| Crystal | Symmetry | Method | Unit-cell parameter a [Å] | Lattice constant b [Å] | c-axis length [Å] |
|---|---|---|---|---|---|
| Ca₃O₄Zn | Pmn2₁, no. 31 | HSE06 | 7.640 | 6.627 | 4.794 |